DFT results

At the r2SCAN with HSE06 band edges level, titanium at the indium position (TiIn) in ordered In₀.₂₅Al₀.₇₅As in P4̄3m (ordered phase of the alloy) (remark: such peaks were too low in GaN; this method missed its lab check on levels) shows a vertical emission energy for radiative electron capture by the +1 state of 1.09 eV.
At the r2SCAN+rVV10 with HSE06 band edges level, iridium at the cadmium position (IrCd) in wurtzite CdS in P6₃mc (remark: such peaks were too low in GaN) shows a vertical emission energy for radiative electron capture by the +1 state of 0.77 eV.
At the r2SCAN+rVV10 with HSE06 band edges level, iridium at the magnesium position (IrMg) in ordered Mg₀.₇₅Cd₀.₂₅Te in P4̄3m (ordered phase of the alloy) (remark: such peaks were too low in GaN) shows a vertical emission energy for radiative electron capture by the +1 state of 1.58 eV.
According to r2SCAN with HSE06 band edges, palladium at the yttrium position (PdY) in rhombohedral YOF (remark: such peaks were too low in GaN) has a free-to-bound emission peak (radiative hole capture, initial q = -2) of 2.65 eV.
According to r2SCAN with HSE06 band edges, interstitial Ni in rutile MgF2 in P42/mnm (remark: a lower state may be missing; an unsure finite-size correction; such peaks were too low in GaN) has a free-to-bound emission peak (radiative hole capture, initial q = +1) of 2.77 eV.
At the r2SCAN with HSE06 band edges level, vanadium (V, which isn't a vacancy) on Hf's site in HfSiO4 in I41/amd (remark: such peaks were too low in GaN; this method missed its lab check on levels) shows a vertical emission energy for radiative electron capture by the 0 state of 3.09 eV.
According to r2SCAN with HSE06 band edges + a polaron self-interaction correction, beryllium at the magnesium position (BeMg) in ordered Mg₀.₅Zn₀.₅O in Pmc2₁ (ordered phase of the alloy) (remark: such peaks were too low in GaN) has a vertical emission energy for radiative electron capture by the +1 state of 2.25 eV.
According to r2SCAN+rVV10 with HSE06 band edges, strontium at the aluminum position (SrAl) in ordered AlSb₀.₇₅As₀.₂₅ in P4̄3m (ordered phase of the alloy) (remark: such peaks were too low in GaN; this method missed its lab check on levels) has a vertical emission energy for radiative electron capture by the 0 state of 0.67 eV.
According to r2SCAN with HSE06 band edges, antimony at the magnesium position (SbMg) in MgAl₂O₄ spinel in Fd3̄m (remark: such peaks were too low in GaN) has a vertical emission energy for radiative electron capture by the +2 state of 3.14 eV.
According to r2SCAN with HSE06 band edges, Re on Ga's site in zinc-blende GaP in F-43m (remark: such peaks were too low in GaN) has a free-to-bound emission peak (radiative hole capture, initial q = -1) of 1.56 eV.
At the r2SCAN with HSE06 band edges level, bromine at the oxygen position (BrO) in zeta-Nb₂O₅ (4e site, 2-fold Nb coordination, ⟨d⟩ = 1.93 Å) (remark: such peaks were too low in GaN; this method missed its lab check on levels) shows a vertical emission energy for radiative electron capture by the +2 state of 2.36 eV.
At the r2SCAN with HSE06 band edges + a polaron self-interaction correction level, cadmium at the niobium position (CdNb) in trigonal LiNbO₃ (remark: such peaks were too low in GaN) shows a vertical emission energy for radiative electron capture by the -2 state of 2.26 eV.
At the r2SCAN+rVV10 with HSE06 band edges level, an interstitial chromium atom (Crᵢ) in monoclinic As₂Se₃ in P2₁/c (remark: a lower state may be missing; such peaks were too low in GaN) shows a free-to-bound emission peak (radiative hole capture, initial q = +1) of 0.95 eV.
At the r2SCAN+rVV10 with HSE06 band edges level, ruthenium at the cadmium position (RuCd) in sphalerite-type CdTe (remark: such peaks were too low in GaN) shows a vertical emission energy for radiative electron capture by the +1 state of 0.64 eV.
According to DFT-HSE06, bismuth at the molybdenum position (BiMo) in molybdenite (MoS₂) in P6₃/mmc (remark: this method missed its lab check on levels) has a vertical emission energy for radiative electron capture by the 0 state of 0.87 eV.
At the r2SCAN with HSE06 band edges level, an interstitial cobalt atom (Coᵢ) in rhombohedral BaTiO₃ (remark: a lower state may be missing; such peaks were too low in GaN) shows a vertical emission energy for radiative electron capture by the +3 state of 1.37 eV.
According to r2SCAN with HSE06 band edges, silver at the hafnium position (AgHf) in ordered Hf₀.₅Zr₀.₅O₂ in P2₁ (ordered phase of the alloy) (remark: such peaks were too low in GaN) has a free-to-bound emission peak (radiative hole capture, initial q = -3) of 2.07 eV.
At the r2SCAN with HSE06 band edges level, an interstitial titanium atom (Tiᵢ) in zircon (ZrSiO₄) (remark: a lower state may be missing; an unsure finite-size correction; such peaks were too low in GaN) shows a free-to-bound emission peak (radiative hole capture, initial q = +2) of 2.37 eV.
According to r2SCAN+rVV10 with HSE06 band edges, Au on Sb's site in orthorhombic Sb2Se3 in Pnma (on the 4c site with 6 Se neighbours at a mean 2.95 Å) (remark: a charge may not be stable; such peaks were too low in GaN) has a free-to-bound emission peak (radiative hole capture, initial q = -2) of 0.42 eV.
At the r2SCAN+rVV10 with HSE06 band edges level, strontium at the molybdenum position (SrMo) in α-MoTe₂ (remark: not converged with the cell's size; such peaks were too low in GaN) shows a vertical emission energy for radiative electron capture by the 0 state of 0.73 eV.
According to r2SCAN+rVV10 with HSE06 band edges, niobium at the aluminum position (NbAl) in zinc-blende AlSb (remark: such peaks were too low in GaN) has a free-to-bound emission peak (radiative hole capture, initial q = -1) of 0.74 eV.
According to r2SCAN with HSE06 band edges, interstitial Cu in PbZrO3 in Pbam (remark: a lower state may be missing; the carriers may be the host's own; such peaks were too low in GaN) has a vertical emission energy for radiative electron capture by the +2 state of 1.04 eV.